compound, space group, method, result
CdY3N, Pmmm, PET-OMat-S (machine-learned potential), Voigt–Reuss–Hill shear modulus 33.86 GPa; E_VRH 85.69 GPa; Hill-averaged Poisson ratio 0.265; aggregate compressional wave velocity VP 4.313 km s⁻¹; shear sound speed (polycrystalline) 2.438 km s⁻¹; elastic Debye temperature θD 284.2 K
Ta3TiN2, "P3m1, No. 156", PET-OMat-S (machine-learned potential), Voigt–Reuss–Hill shear modulus 89.93 GPa; E_VRH 239.6 GPa; elastic modulus C11 373.7 GPa; elastic modulus C12 153.1 GPa; elastic modulus C13 172.4 GPa; elastic modulus C33 399.5 GPa
ordered Sn0.1Ge0.2Si0.7, "R3m, No. 160", PET-OMat-S (machine-learned potential), Voigt–Reuss–Hill shear modulus 48.85 GPa; E_VRH 119.3 GPa; elastic modulus C11 142.1 GPa; elastic modulus C12 37.38 GPa; elastic modulus C13 32.15 GPa; elastic modulus C33 155.3 GPa
Mg2LaYNi4Ga4, "C2/m, No. 12", PET-OMat-S (machine-learned potential), Voigt–Reuss–Hill shear modulus 35.22 GPa; E_VRH 92.79 GPa; maximum zone-centre phonon frequency ω_max of the modelled cell 288.6 1/cm; alloy formation enthalpy from the P-3m1 parent compounds MgLaNi2Ga2 and MgYNi2Ga2 6.025 meV atom⁻¹; Hill-averaged Poisson ratio 0.317; aggregate compressional wave velocity VP 4.594 km s⁻¹